First-principles data

Formula, Space group, Case, Method, "r_min(Co–Te), charge state q = 0 [Å]", Cobalt displacement from the lattice site in the 0 charge state [Å]
zinc-blende cadmium telluride, F4̄3m, Co_Cd defect, HSE, 2.67, 0.05